DFT results

DFT-PBE predicts that Sb incorporated on the Ge sublattice (site 1 of 6) in Ge6Si (P-1, triclinic) (sublattice concentration 1/24) (remark: doubtful) has a substitutional energy of 0.66 eV.

DFT-PBEsol gives Sb incorporated on the Hg sublattice in HgZn3S4 (P-4m2, tetragonal) (1 in every 4, with +1.2% equibiaxial strain parallel to (001) in the ordered crystal's frame) an a-axis lattice constant of 3.903 Å, a c of 11.13 Å, a mean dopant–neighbour distance over the 4 closest atoms of 2.681 Å and a relative change in volume per atom of 1.992 %.